| Formula | Symmetry | Case | Functional | Remark | Result |
|---|---|---|---|---|---|
| an isolated pair of neutral Si and Fe atoms | - | lowest electronic state found, classical scattering by the repulsive part of the potential, by centre-of-mass energy | scalar-relativistic CCSD(T) | not checked against measurements; a point of its curve is missing | momentum transfer cross-section σmt at a collision energy of 100 eV 2.88 Å²; momentum transfer cross-section σmt at a collision energy of 300 eV 1.74 Å²; momentum transfer cross-section σmt at a collision energy of 1000 eV 0.841 Å²; momentum transfer cross-section σmt at a collision energy of 3000 eV 0.383 Å² |
| Sc–La pair (neutral atoms, isolated) | - | ΔE = E_pair − ΣE_atom, lowest electronic state identified | scalar-relativistic Hartree-Fock | not checked against measurements | interatomic potential at 1.3 Å 57.74 eV; interatomic potential at 1.4 Å 40.64 eV; interatomic potential at 1.5 Å 28.80 eV; interatomic potential at 1.6 Å 20.42 eV; interatomic potential at 1.8 Å 10.28 eV; interatomic potential at 2 Å 5.259 eV |
| α-cristobalite SiO2(101) with 4.9 F per nm² | - | ligand transfer F* + SiCl4 → Cl* + SiFCl3, which hands Cl to a top Si atom (originally bonded to 3 O and 1 F), 1.63 nm² cell | RPBE//r²SCAN+rVV10 | r2SCAN+rVV10 missed its lab check on barriers | activation energy from the adsorbed state 2.32 eV; ETS relative to the separated reactants 2.56 eV; barrier for the reverse step, starting from the adsorbed products 2.30 eV; overall barrier height with desorption, max(Ej − Ei) for state j after state i 2.56 eV |
| MoSi2 | - | (3 2 -1)-oriented surface, C11b structure, unreconstructed, vicinal to (110), lowest-energy edge termination in PBEsol at midway chemical potentials, whose least coordinated atom is Si with 5 neighbours, stoichiometric | RPBE on rescaled PBEsol geometries | not checked against measurements | electron work function 4.2 eV |
| amorphous In-Ga-Zn oxide (In:Ga:Zn = 2:1:2) | - | Ga atom (bonded to 5 O; 2.60 Å from the defect) at interstitial H (charge -1; as a hydroxyl; nearest metals Zn at 2.4 Å, Ga at 2.5 Å, Ga at 2.6 Å, In at 2.8 Å and Ga at 2.8 Å) | LAK on r²SCAN geometries | such values missed their lab check; a learned potential made the glass; the structure isn't a minimum in HSE06; it may ionize in a larger cell; metals trap two of the electrons, and in HSE06 such forms are almost never as stable as charge +1; includes a lasting rearrangement of the glass | nuclear quadrupole coupling constant C_Q of ⁷¹Ga -24.8 MHz |
| (NH2 + H)/AlN(10-10) at full coverage (one NH2 atop each surface Al, one H atop each surface N) | - | band of the Mo-O stretch of O bonded to Mo (mixed with the bend of NH bonded to Al and Mo; the higher in wavenumber of 2 such; one mode per cell) at the reacting site after the step N-H* + MoO2Cl2 → N-MoO2Cl* + HCl, in-plane cell area of 0.9 nm² | rev-vdW-DF2 | the product may have lower forms | ν̃_harm 960 cm^-1 |
| amorphous In-Ga-Zn-O (In:Ga:Zn = 2:1:1) | - | O atom (bonded to 2 In, 2 Ga and 1 Zn; 4.00 Å from the defect) at interstitial H (charge -1; as a hydroxyl; nearest metals Ga at 2.4 Å, Ga at 2.7 Å, In at 2.7 Å, Ga at 2.8 Å and Ga at 3.1 Å) | LAK on r²SCAN geometries | such values missed their lab check; a learned potential made the glass; the structure isn't a minimum in HSE06; it may ionize in a larger cell; metals trap two of the electrons, and in HSE06 such forms are almost never as stable as charge +1 | nuclear quadrupole coupling constant C_Q of ¹⁷O 3.06 MHz |
| AgCdSb | F-43m | r2SCAN structure | HSE06 + Boltzmann transport with a constant mean free path | the same calculation in r2SCAN missed its lab check; without dispersion, so weakly bound layers or chains may lie too far apart; the mean Hall coefficient's sign depends on the scattering that is assumed | ordinary Hall coefficient for ωcτ ≪ 1 at 295 K (RH < 0 for electrons) 0.855 ×10⁻¹⁰ m³/C |
| carbon interstitial (C_i) in the vicinity of the SiO2–4H-SiC(11-20) interface | - | 0.9 Å into the 4H-SiC from interface 1, bonded to 1 C + 2 Si at charge +2, bonded to 1 C + 3 Si at charge -2 | HSE06 | one site in one model; one charge is only metastable; a lower state of another sort isn't counted; the defect moves or rebonds away from this site; this method missed its lab check | defect level (0/-1) above EV of 4H-SiC 3.85 eV; EC − E(0/-1) for 4H-SiC -0.71 eV; (0/-1) charge transition level above the a-SiO2 VBM 6.25 eV; EC − Et (0/-1, a-SiO2) 1.22 eV |
| cubic Ir | Fm-3m | freestanding (100) thin film (t = 1.16 nm), slab of 6 atomic layers, ordered H adlayer (6.7 atoms/nm²) on the top surface, 300 K, transport along [001] | PBEsol + non-self-consistent spin-orbit coupling on rescaled r²SCAN geometries | not checked against measurements | ballistic Landauer conductance per width 19.1 G₀/nm; ballistic conductance per unit cross-sectional area 1.29 ×10¹⁵ S/m²; area-normalized ballistic conductance relative to bulk 0.660; conductivity relative to bulk at the same constant relaxation time 0.430; ballistic conductance ratio G/G_clean (same crystallographic direction) 0.843 |
| an extra Ni atom in hydrogenated amorphous silicon nitride (SiN:H) with 20% H | - | charge +1, mean over cells | r²SCAN+rVV10 on r²SCAN geometries | not checked against measurements; the glass is a bond-switching model | overall barrier to travel 10 Å from the most stable position 1.56 eV |
| rhombohedral GaInZnO4 | R3m | Au at the Ga position (Au_Ga), ordered structural model, uncharged defects at 1 × 10²⁶ m⁻³, orientation-averaged | PBEsol (partly with r²SCAN force constants) + T-matrix and Boltzmann transport | the same calculation in r2SCAN missed its lab check; the real, disordered material conducts heat much less well | phonon thermal conductivity at room temperature with the defect's mass mismatch but unchanged force constants 19.7 W/(m·K); lattice thermal conductivity κL at room temperature including only the force-constant perturbation of the defect 19.2 W/(m·K) |
| HfO2(-111) (monoclinic phase, bare surface) | - | etch step CCl4(g) → CCl3 (near the surface, with no covalent bond to it) + Cl (on 1 Hf), where the CCl3 is held as a cation (CCl4 breaking its C-Cl bond), surface area of 1.31 nm² per cell | RPBE//r²SCAN+rVV10 | not checked against measurements | energy of adsorption before the reaction step (negative if bound) 0.38 eV; reaction energy with the separated reactants as the zero of energy 1.40 eV |
| NaCl-type AlN with Cr substituting 50% of the cations | - | σ = 0, single SQS configuration, Al24Cr24N48 | r²SCAN+rVV10 | an electronic state is unsure | unit-cell volume per cation site 17.37 Å3; N↑ − N↓ spin moment per cell, starting from parallel spins 72 μ_B |
| gas-phase reaction Co(iPr-amd)3 → Co(iPr-amd)2 + iPr-amd | - | iPr-amd: N,N'-diisopropylacetamidinato | PBE0-D3(BJ) | not checked against measurements; the functionals disagree widely | bond strength as the dissociation enthalpy at T = 298 K 128.4 kJ/mol; molar reaction entropy Δ_rS_m at 298 K and 1 bar 303 J/(mol K) |
| TiI4 on fluorinated α-Al2O3(0001) with 15.3 bridging F/nm² | - | non-dissociative adsorption, θ = 0.73 nm⁻² | r²SCAN+rVV10 | - | energy cost of deforming the surface to its adsorbed geometry 0.00 eV; molecular deformation energy on adsorption 0.00 eV; interaction term of the adsorption energy, with adsorbate and surface in their deformed geometries -0.45 eV; ΔEc,nl on adsorption (nonlocal dispersion term) -0.38 eV; zero-point vibrational energy difference upon adsorption 0.01 eV; maximum adsorbate vibrational wavenumber (harmonic approximation) 330 cm^-1 |
| bare Mo(110) | - | surface Mo atom (bonded to 10 Mo, and to Al of the adsorbate; level with the adsorbate-free surface's top heavy atom; one of 3 alike) beside the adsorbed product of the step AlMe* → Al* + Me* (earlier: AlMe3 monomer dissociates at its bond to Me, then the fragment gives Me to the face), coverage 0.89 per nm² | r²SCAN on r²SCAN+rVV10 geometries | the product may have lower forms | ground-state Bader charge of Mo -0.33 e; QTAIM charge of Mo in the presence of the core hole, including the hole's charge -0.78 e; difference between the highest and lowest initial-state Mo 3d5/2 shifts of like atoms 0.22 eV |
| 4H-SiC | - | N–O complex (N_C–O_i), 4H polytype, charge 0, spin 1/2, on the quasi-cubic site of C, about Cs symmetry, nucleus: N with 4 Si at 1.81 to 1.95 Å, part of the defect, 1.95 Å from the atom with the most spin | r²SCAN on HSE06 geometries | this charge is never the stable one | quadrupolar coupling constant CQ for nitrogen-14 -1.63 MHz; N↑ − N↓ in the atom's Voronoi cell 0.060 electrons |
| TiSnSb | Fddd | r2SCAN structure, axes a < b < c | r²SCAN + Boltzmann transport with a constant relaxation time | this method missed its lab check on Hall coefficients for a constant mean free path; the mean Hall coefficient's sign depends on the scattering that is assumed | ordinary Hall coefficient for B ∥ a and ωcτ ≪ 1 at 295 K (RH < 0 for electrons) -0.820 ×10⁻¹⁰ m³/C; ordinary Hall effect (OHE) coefficient in a weak b-axis magnetic field at 295 K (negative for electrons) -8.45 ×10⁻¹⁰ m³/C; low-field ordinary RH (295 K, H ∥ c) -3.06 ×10⁻¹⁰ m³/C; directional mean of the ordinary Hall coefficient for ωcτ ≪ 1 at 295 K (RH < 0 for electrons) -4.11 ×10⁻¹⁰ m³/C |
| sphalerite-type Ga0.75Sc0.25N with Gd occupying 4.17% of the cation sublattice | - | σ = 0, single SQS configuration, Ga34Sc12Gd2N48 | HSE06 on r²SCAN+rVV10 geometries | not checked against measurements | energy relative to the wurtzite-type (B4) structure 68.5 meV per formula unit |
| diamond cubic Si | - | In–vacancy complex (In_Si–V_Si), charge -2, spin 1/2, about C2h symmetry, nucleus: Si with 3 Si at 2.34 to 2.38 Å and 1 In at 2.81 Å, 3.76 Å from the atom with the most spin, mean of 2 alike | r²SCAN on HSE06 geometries | rough, as it's sensitive to the k-mesh; the isotropic part lacks core polarization | isotropic hyperfine interaction with the ²⁹Si nucleus 28.8 MHz; ²⁹Si anisotropic hyperfine parameter b (with A∥ = a + 2b) 0.67 MHz |
| glassy In2O3 | - | O atom (bonded to 4 In; 3.51 Å from the defect) at interstitial H (charge -1; as H on metal; nearest metals In at 1.8 Å, In at 2.2 Å, In at 2.8 Å, In at 3.4 Å and In at 3.5 Å) | HSE06 on r²SCAN geometries | such values missed their lab check; a learned potential made the glass; usually not the lowest form at this charge | nuclear quadrupole coupling constant C_Q of ¹⁷O 3.59 MHz |
| solid Ba(C9H23N3)(C2H12B2N)2 (C9H23N3 has SMILES CN(C)CCN(C)CCN(C)C, C2H12B2N has SMILES [BH3-][N+]([BH3-])(C)C) | - | molecular solid, space group: P21/c, formula units per primitive cell: 4 | PBE0-D4//rev-vdW-DF2 | the same calculation in rev-vdW-DF2 missed its lab check on differences between like compounds | sublimation energy at 0 K without ZPE 130.6 kJ/mol; sublimation enthalpy at 298 K, estimated as the static lattice energy magnitude minus 2RT 125.7 kJ/mol; D4 vdW part of the vibrationless sublimation energy 120.9 kJ/mol |
| attack of OH⁻(aq) that breaks the Al–O bond of Al(OH)2(H2O)-OSi(OH)3 (a cluster representing aluminum silicate) | - | 3 further explicit waters, etchant at 1 mol/L | ωB97M-V/SMD//B3LYP-D4 | this method missed its lab check; includes the metal's uptake of water; the metal may hold too few waters; forms with a further bridge, which can be much lower, were left out | Eel(reactant complex) − Eel(separated reactants) -165.4 kJ/mol; ΔEel(separated reactants → product complex) -140.6 kJ/mol |